| Formula | Theory | Remark | Result |
|---|---|---|---|
| Ni-W-B glass (38 at.% W and 12 at.% B, balance Ni) | r²SCAN | a learned potential made the glass | harmonic heat capacity (500 K) 0.238 J/(g K); harmonic heat capacity (600 K) 0.241 J/(g K) |
| Ni-Zr glass (37 at.% Zr, balance Ni) | r²SCAN | a learned potential made the glass | harmonic heat capacity (100 K) 0.228 J/(g K); harmonic heat capacity (150 K) 0.285 J/(g K); harmonic heat capacity (200 K) 0.312 J/(g K); harmonic heat capacity (250 K) 0.325 J/(g K); harmonic heat capacity (300 K) 0.333 J/(g K); harmonic heat capacity (400 K) 0.342 J/(g K) |